DFT results

triclinic O7 Y2 Zr2 (P1, no. 1) by r2SCAN → modulus of elasticity in shear 68 GPa, elastic modulus (E) 178 GPa
triclinic F7 In1 Pd2 (P-1, no. 2) by r2SCAN → mean atomic volume 13 Å³ per atom
rhombohedral In3 Mo1 O6 (R3, no. 146) by r2SCAN+U → mean atomic volume 13 Å³ per atom
monoclinic Al1 O5 Sr2 Y1 (P2_1/c, no. 14) by r2SCAN → formation energy -3.4 eV per atom
orthorhombic Nb1 O3 Sc1 (Cmc2_1, no. 36) by r2SCAN → mean atomic volume 11 Å³ per atom
tetragonal Ga1 La1 Mg2 O5 (I4/mcm, no. 140) by r2SCAN → formation energy -2.8 eV per atom
orthorhombic Te3 V1 (Cmcm, no. 63) by r2SCAN+rVV10 → maximum atomic magnetic moment μ_max 1.06 Bohr magnetons, magnetisation μ0M 0.00 T, absolute DOS spin polarization at EF 0.00 %, energy change from FM to the most stable non-FM ordering -19 meV per magnetic atom
hexagonal Li2 Mo3 N6 V1 (P6_322, no. 182) by r2SCAN → mean atomic volume 9 Å³ per atom